Calculated properties

β-Ga<sub>2</sub>O<sub>3</sub> (#12), Be atom occupying a Ga lattice site next to a Li atom occupying a Ga lattice site (BeGa–LiGa), charge -2, spin 1/2, on the Ga site with 4 O at a mean 1.84 Å and the Ga site with 6 O at a mean 2.00 Å, about C1 symmetry, nucleus: O with 1 Be at 1.66 Å and 2 Ga at 1.93 Å, 2.6 Å from the atom with the most spin | hybrid DFT (HSE06) | PAW-sphere p spin population of the atom: 0.037 electrons
alpha-quartz GeO2 (P3121), F on O's site next to interstitial H, charge +1, spin 1/2, about C1 symmetry, nucleus: O with 2 Ge at 1.76 Å, 1.76 Å from the atom with the most spin | hybrid DFT (HSE06) (remark: this charge is never the stable one) | PAW-sphere p spin population of the atom: 0.092 electrons
monoclinic HfO<sub>2</sub> (#14), Y atom occupying a Hf lattice site next to a Zr atom occupying a Hf lattice site (YHf–ZrHf), charge 0, spin 1/2, about C1 symmetry, nucleus: O with 3 Hf at 2.04 to 2.16 Å, 2.74 Å from the atom with the most spin | hybrid DFT (HSE06) | PAW-sphere p spin population of the atom: 0.056 electrons
beta-Si<sub>3</sub>N<sub>4</sub>, Rh atom occupying a Si lattice site (RhSi), charge -2, spin 3/2, about Cs symmetry, nucleus: N with 3 Si at 1.71 to 1.74 Å, 4.53 Å from the atom with the most spin | hybrid DFT (HSE06) | PAW-sphere p spin population of the atom: 0.007 electrons
quartz (SiO<sub>2</sub>) (#154), Al atom occupying a Si lattice site next to a Hf atom occupying a Si lattice site (AlSi–HfSi), charge 0, spin 1/2, about C1 symmetry, nucleus: O with 1 Al at 1.79 Å and 1 Hf at 2.01 Å, with the most spin | hybrid DFT (HSE06) (remark: HSE06, which gave the structure, may spread the hole too far) | PAW-sphere p spin population of the atom: 0.542 electrons
corundum (Al<sub>2</sub>O<sub>3</sub>), Ca atom occupying an Al lattice site next to a Zr atom occupying an Al lattice site (CaAl–ZrAl), charge +2, spin 1, about C1 symmetry, nucleus: O with 3 Al at 1.86 to 1.93 Å, 1 Ca at 2.14 Å and 1 O at 2.14 Å, 2.14 Å from the atom with the most spin | hybrid DFT (HSE06) | PAW-sphere p spin population of the atom: 0.351 electrons
HfZrO4 (Pc), Al on Hf's site next to Ga on Hf's site, polar orthorhombic phase, Hf and Zr in alternate (001) planes, charge -1, spin 1/2, about C1 symmetry, nucleus: O with 1 Al at 2.04 Å, 1 Hf at 2.05 Å, 1 Zr at 2.18 Å and 1 O at 2.23 Å, 2.23 Å from the atom with the most spin | hybrid DFT (HSE06) (remark: this charge is never the stable one) | PAW-sphere p spin population of the atom: 0.211 electrons
baddeleyite (ZrO<sub>2</sub>), N atom occupying an O lattice site next to a Si atom occupying a Zr lattice site (NO–SiZr), charge +2, spin 1/2, on the O site with 3 Zr at a mean 2.09 Å, about C1 symmetry, nucleus: O with 1 Si at 1.71 Å and 2 Zr at 2.16 to 2.21 Å, 2.38 Å from the atom with the most spin | hybrid DFT (HSE06) | PAW-sphere p spin population of the atom: 0.031 electrons